Within r²SCAN shifted to the HSE06 gap, PuTaO4 (space group P2/c, no. 13) is found to have an index of refraction at 589 nm for light polarized 14° from the c-axis of 2.09, a refractive index n along [010] at λ = 589 nm of 2.16 and a refractive index for 589 nm light polarised at an angle of 21° to the a-axis of 2.27.

Within r²SCAN shifted to the HSE06 gap, Cs3RbTe2O8 (space group P-3m1) is found to have an ordinary refractive index at 589 nm of 1.67 and a refractive index n_c at 589 nm of 1.71.